Computed values

[Boltzmann equation in r²SCAN] CaFeO4 (I41/a) (remark: without scattering by spins): lattice thermal conductivity anisotropy κ_max/κ_min at 300 K (r2SCAN) = 1.6, lowest directional κL at 300 K (r2SCAN) = 2.22 W/(m·K), r2SCAN BTE lattice thermal conductivity at 300 K, averaged over x, y and z = 3.12 W/(m·K)
[Boltzmann equation in r²SCAN] orthorhombic HgCd₃O₄ (#31) (remark: without scattering by electrons): lattice thermal conductivity anisotropy κ_max/κ_min at 300 K (r2SCAN) = 1.53, lowest directional κL at 300 K (r2SCAN) = 1.50 W/(m·K), r2SCAN BTE lattice thermal conductivity at 300 K, averaged over x, y and z = 1.81 W/(m·K)